Calculated properties

Pd8Au in I4/mmm, No. 139, neutral gold-on-palladium antisite (AuPd) (next to 2 Au and 10 Pd), supercell of 27 atoms, under gold-rich conditions / r2SCAN / E_f -0.21 eV
Pt3Ag2 in R-3m, neutral Pt vacancy (next to 6 Ag and 6 Pt), 35-atom cell, Pt-rich / BEEF-vdW (remark: doubtful: it includes the strain energy of another functional's geometry) / E_f 1.25 eV
K2TiWN4 in I-4, neutral Ti-on-K antisite (site 1 of 2), 40-atom cell, from the pure elements / r2SCAN+D3(BJ)-ATM (remark: doubtful: it includes the strain energy of another functional's geometry) / E_f 3.41 eV
Ga4Al4P7As in R3m, neutral Ga vacancy (site 3 of 4), 48-atom cell, from the pure elements / PBEsol (remark: doubtful) / E_f 4.46 eV
GaAl5As6 in Pmm2, No. 25, neutral interstitial hydrogen (H(i)), 24-atom cell, μi = μi(pure element) / PET-OMAD-S (machine-learned potential) / E_f 1.25 eV
RhCo3N in Pm-3m, neutral Co-on-Rh antisite, 40-atom cell, from the pure elements / LDA (remark: doubtful: it includes the strain energy of another functional's geometry) / E_f 0.14 eV
NbCo4Al5 in P4/mmm, neutral Nb vacancy, 40-atom cell, from the pure elements / HSE06 (remark: doubtful: it includes the strain energy of another functional's geometry) / E_f 1.79 eV
LaRhPd2Al4 in R-3m, No. 166, neutral aluminum-on-rhodium antisite (AlRh), 32-atom cell, μi = μi(pure element) / PBEsol / E_f 2.17 eV
Sr2Zn4AlGe3 in P-4m2, No. 115, neutral zinc monovacancy (VZn) (site 3 of 3), 30-atom cell, μi = μi(pure element) / PET-MAD-S 1.6 (machine-learned potential) / E_f 0.92 eV
Ir4Cu3O12 in Im-3, neutral Ir interstitial, 38-atom cell, from the pure elements / PET-OMAD-S (machine-learned potential) / E_f 3.44 eV
Al7P2As3Sb2 in R3m, No. 160, neutral aluminum self-interstitial (Al(i)), 56-atom cell, μi = μi(pure element) / PBEsol / E_f 2.19 eV
ordered Mg0.5Zn0.5SnO2 in Pm, No. 6, neutral oxygen monovacancy (VO) (site 1 of 4), 32-atom cell, μi = μi(pure element) / r2SCAN+rVV10 / E_f 4.53 eV
ScHf2Pt2 in P4/mbm, No. 127, neutral scandium monovacancy (VSc), 30-atom cell, μi = μi(pure element) / HSE06 (remark: doubtful: it includes the strain energy of another functional's geometry) / E_f 2.22 eV
ordered W0.5Mo0.5Ru2Ir in Amm2, No. 38, neutral ruthenium-on-iridium antisite (RuIr), 32-atom cell, μi = μi(pure element) / rev-vdW-DF2 (remark: doubtful: it includes the strain energy of another functional's geometry) / E_f 0.55 eV
Hf5Ta2C7 in P-1, No. 2, neutral hafnium-on-tantalum antisite (HfTa), 28-atom cell, μi = μi(pure element) / rev-vdW-DF2 (remark: doubtful: it includes the strain energy of another functional's geometry) / E_f -0.65 eV
Au5In3 in Cmcm, No. 63, neutral indium monovacancy (VIn) (9-fold site), supercell of 32 atoms, under gold-rich conditions / r2SCAN-L (remark: doubtful: it includes the strain energy of another functional's geometry) / E_f 0.56 eV
Cr8Rh in I4/mmm, neutral N interstitial, 27-atom cell, Rh-rich / MACE-MPA-0 (machine-learned potential) / E_f -0.51 eV
TaW2S6 in Cm, No. 8, neutral sulfur monovacancy (VS) (site 4 of 6), 27-atom cell, μi = μi(pure element) / r2SCAN+D3(BJ) / E_f 3.54 eV
ScPd12Sn3 in P4/mmm, No. 123, neutral scandium-on-palladium antisite (ScPd) (site 3 of 5), 32-atom cell, μi = μi(pure element) / r2SCAN / E_f -0.49 eV
VPd12Ag3 in P4/mmm, neutral Ag vacancy (site 2 of 2), 32-atom cell, from the pure elements / r2SCAN+D3(BJ)-ATM / E_f 1.56 eV
calcite-type FeBO3, neutral boron-on-iron antisite (BFe), 40-atom cell, μi = μi(pure element) / PBEsol / E_f -0.33 eV
Rh7Ni in Fm-3m, No. 225, neutral rhodium monovacancy (VRh) (next to 2 Ni and 10 Rh), supercell of 32 atoms, under nickel-rich conditions / OFR2 (remark: doubtful: it includes the strain energy of another functional's geometry) / E_f 1.92 eV
ordered Sn0.4Ge0.2Si0.4 in P1, No. 1, neutral tin-on-germanium antisite (SnGe) (next to 2 Si and 2 Sn), 30-atom cell, μi = μi(pure element) / PBEsol / E_f 0.05 eV
Cd2Zn5S6Se in R3m, No. 160, neutral sulfur monovacancy (VS) (site 1 of 6), 42-atom cell, μi = μi(pure element) / r2SCAN / E_f 4.17 eV
HfZrSn2S8 in P2/m, neutral Cu interstitial, 24-atom cell, from the pure elements / SCAN+rVV10 (remark: doubtful: it includes the strain energy of another functional's geometry) / E_f -0.45 eV
Fe5Ni6Si in C2/m, neutral Fe vacancy (next to 3 Fe, 8 Ni and 1 Si), 24-atom cell, from the pure elements / PET-OMat-S (machine-learned potential) / E_f 1.54 eV
La4Rh in I41/amd, neutral La-on-Rh antisite, 30-atom cell, Rh-rich / PBEsol / E_f 3.33 eV
Sr2Cu4GeP3 in P-4m2, No. 115, neutral copper monovacancy (VCu) (site 2 of 3), 40-atom cell, μi = μi(pure element) / PET-OMat-S (machine-learned potential) / E_f 0.86 eV
Mg3Y3IrCuZn in P3, No. 143, neutral iridium-on-magnesium antisite (IrMg), 27-atom cell, μi = μi(pure element) / PET-MAD-S 1.6 (machine-learned potential) / E_f -0.55 eV
Ta3V3Rh2 in R32, No. 155, neutral rhodium monovacancy (v(Rh)), 32-atom cell, μi = μi(pure element) / PBEsol / E_f 4.87 eV
Nb8CN3 in P-3m1, neutral C-on-N antisite (site 2 of 2), 48-atom cell, from the pure elements / HSE06 (remark: doubtful: it includes the strain energy of another functional's geometry) / E_f 0.56 eV
Rh6In3B2Sn2 in P-62m, No. 189, neutral tin-on-indium antisite (SnIn), 26-atom cell, μi = μi(pure element) / MS-B86bl (remark: doubtful: it includes the strain energy of another functional's geometry) / E_f -0.46 eV